a-InGaZnO₄ model prepared by cooling at 3 K/ps, O atom (neighbours Ga at 1.81 Å (which has 4 O), Zn at 1.93 Å (4 O), Ga at 1.95 Å (4 O); 2.59 Å from the defect) at interstitial H (charge -1; as H on metal; nearest metals Ga at 1.6 Å, Zn at 2.0 Å, Zn at 2.4 Å, Ga at 3.1 Å and Zn at 3.1 Å) by HSE06 on r²SCAN geometries (remark: such values missed their lab check; a learned potential made the glass; usually not the lowest form at this charge) -> ¹⁷O NMR quadrupolar coupling parameter C_Q 3.67 MHz, asymmetry parameter of the nuclear quadrupole interaction 0.80